First-principles data

hexagonal ZnAl2Rh2O7 [P63mc] by r2SCAN => crystallographic density Dx 5.99 g/cm3, energy above the convex hull of competing phases 31 meV atom⁻¹, cohesion energy 5.32 eV per atom
tetragonal PrPt3B [P4mm] by r2SCAN => crystallographic density Dx 14.78 g/cm3, energy above the convex hull of competing phases -35 meV atom⁻¹, DOS at the Fermi level 0.12 per eV per atom
hexagonal Hf2S (dihafnium sulfide) [P63/mmc], (0001) face by r2SCAN => vacuum work function 4.9 eV
tetragonal Mo2OsB2 [P4/mbm] by r2SCAN => crystallographic density Dx 12.08 g/cm3, energy above the convex hull of competing phases 155 meV atom⁻¹, cohesion energy 6.59 eV per atom, DOS at the Fermi level 0.46 per eV per atom
orthorhombic Sr2Pd2Al [Immm] by PBE => magnetic moment per atom 0.0 μB per atom
tetragonal Ti2CuCd [P4/nmm] by r2SCAN => formation energy from the elements -0.1 eV per atom
trigonal SrGaGeH [P3m1] by r²SCAN+rVV10 => V/N 19 A^3/atom
orthorhombic KHg2(SO3)Cl3 [Cmc21] by HSE06+D3 => calculated bandgap 4.1 eV